{"formula": "diamond-cubic Ge", "sg": "Fd-3m", "case": "complex formed by a substitutional sulfur atom and a substitutional bismuth atom, at the measured lattice, charge -1, atom: Bi with 4 Ge at 2.71 to 3.17 Å and 1 S at 3.19 Å, part of the defect", "xc": "r2SCAN ΔSCF", "remark": "such values missed their lab check, which had only other elements; one k-point can split like atoms by about 0.3 eV; the frozen core may make Bi's shifts too large", "Bi 4f core-level binding energy shift relative to substitutional Bi on the Ge site in charge state +1 [eV]": -0.99, "initial-state Bi 4f binding-energy shift with respect to the Bi_Ge defect with charge +1 [eV]": -0.95, "core-hole screening contribution to the Bi 4f binding-energy shift with respect to substitutional Bi_Ge with charge +1 [eV]": -0.04}